First-principles data

## shorted FeCAP made of (001)-oriented Pca21 Hf0.5Zr0.5O2 and Mo(110) electrodes, 8 cation planes thick, ordered alloy, bcc Mo strained to fit the film, abrupt single-domain model, polarization counted from cubic fluorite, with 1/2 O removed and 1/2 N added for each outermost cation at its top interface, polarized toward the top interface
RPBE on r2SCAN+rVV10 geometries results
remark: not checked against measurements
out-of-plane E-field in the film (negative if depolarizing): -1.4 MV/cm